When a sheet of In2SeS (R3m) (1 layer) is calculated with PET-OMat-S (machine-learned potential) (remark: doubtful: it includes the strain energy of another functional's geometry), the E_f is -0.52 eV per atom.

When Mo₂CoNi (Pmmm) is calculated with SevenNet-l3i5 (machine-learned potential), the E_f is 0.05 eV per atom.

When ordered Hf₀.₅Zr₀.₅O₂ (I4₁/a) is calculated with DFT (PBE), the E_f is -3.47 eV per atom.

We ran PET-OMat-S (machine-learned potential) on TaVN (P4/nmm) and found that its E_f is -0.89 eV per atom.